DFT results

Q: What does transition-state theory on RPBE with r²SCAN+rVV10's prefactor give for a single Cu adatom on W(110) with Ge in a quarter of its top layer (remark: not checked against measurements; the added element's arrangement is assumed)?
A: The jump rate per path along the easiest diffusion direction at 25 °C is 260 s⁻¹, the jump rate per path along the easiest diffusion direction at 100 °C is 25000 s⁻¹, the jump rate per path along the easiest diffusion direction at 250 °C is 4.5e+06 s⁻¹ and the jump rate per path along the easiest diffusion direction at 400 °C is 8e+07 s⁻¹.

Task: estimate the transition-state theory on RPBE with PBEsol's prefactor result for an isolated Ru adatom on 2 ML of pseudomorphic Ni on Cu(111) (remark: not checked against measurements; the added element's arrangement is assumed; only a scale, as the barrier is under 3 kT).
Answer: jump rate per path along the easiest diffusion direction at 250 °C 3e+11 s⁻¹ and jump rate per path along the easiest diffusion direction at 400 °C 4.9e+11 s⁻¹

Q: What does transition-state theory on PBEsol with r²SCAN+rVV10's prefactor give for a single Au adatom on a pseudomorphic Au monolayer on Ru(0001) (remark: not checked against measurements; the added element's arrangement is assumed)?
A: The jump rate per path along the easiest diffusion direction at 25 °C is 2.7e+10 s⁻¹.

Task: estimate the transition-state theory on RPBE with r²SCAN+rVV10's prefactor result for a single Mo adatom on a pseudomorphic Ag bilayer on Mo(110) (remark: not checked against measurements; a lower site may have been missed; the added element's arrangement is assumed).
Answer: jump rate per path along the easiest diffusion direction at 25 °C 5.7e+10 s⁻¹

Task: estimate the transition-state theory on PBEsol with r²SCAN+rVV10's prefactor result for an isolated Ir adatom on Ir(111) with in-surface Ti at a concentration of 1/4 ML (remark: not checked against measurements; the added element's arrangement is assumed).
Answer: jump rate per path along the easiest diffusion direction at 25 °C 120000 s⁻¹, jump rate per path along the easiest diffusion direction at 100 °C 3.5e+06 s⁻¹, jump rate per path along the easiest diffusion direction at 250 °C 1.6e+08 s⁻¹ and jump rate per path along the easiest diffusion direction at 400 °C 1.3e+09 s⁻¹

Task: estimate the transition-state theory on PBEsol with r²SCAN+rVV10's prefactor result for an isolated Ru adatom on 2 ML of pseudomorphic Nb on Ta(110) (remark: not checked against measurements; the added element's arrangement is assumed).
Answer: jump rate per path along the easiest diffusion direction at 25 °C 6400 s⁻¹, jump rate per path along the easiest diffusion direction at 100 °C 300000 s⁻¹, jump rate per path along the easiest diffusion direction at 250 °C 2.4e+07 s⁻¹ and jump rate per path along the easiest diffusion direction at 400 °C 2.7e+08 s⁻¹

Task: estimate the transition-state theory on PBEsol result for isolated Cu_ad on pseudomorphic Cu_2ML/Rh(111) (remark: not checked against measurements; the added element's arrangement is assumed; only a scale, as the barrier is under 3 kT).
Answer: jump rate per path along the easiest diffusion direction at 25 °C 2.6e+11 s⁻¹, jump rate per path along the easiest diffusion direction at 100 °C 3.9e+11 s⁻¹, jump rate per path along the easiest diffusion direction at 250 °C 6.4e+11 s⁻¹ and jump rate per path along the easiest diffusion direction at 400 °C 8.4e+11 s⁻¹